Computed values

Compound	Space group	Case	Method	Distance between cadmium and its closest atom in the bulk, charge -1 [Å]	q_Löwdin(Cd), bulk, defect charge -1 [e]
cubic GaSb	F-43m	substitutional Cd on the Ga site at the Sb-core 90° Shockley partial, Burgers vector 1/6⟨112⟩, line along ⟨110⟩, glide plane (111), core structure: glide set, with the double-period reconstruction, one defect per 17.3 Å of line	r2SCAN	2.75	1.20